According to r2SCAN, Ni2CuIn2 (P3m1, trigonal) has a D(E) averaged from about 0.2 eV below to about 0.2 eV above EF of 0.563 states/eV per atom.